perovskite BaTiO3 with 4 Ca for Ba in 8 formula units, one quasi-random cell, stress-free by DFT-LDA (remark: not checked against measurements; the perovskite cell's tilts and polarity may come from its cation order) → E − 0.5 E(perovskite BaTiO3) − 0.5 E(perovskite CaTiO3) 178.5 meV per formula unit